wurtzite AlN | DFT (LDA) | static dielectric constant 8.4 [lab value: static permittivity = 8.8 (at 10 GHz)]
HfZrN₂ (P4/mmm, no. 123), (001) plane strained biaxially by +0.8% | DFT-PBE (remark: without LO-TO splitting) | highest zone-center phonon frequency 498 cm⁻¹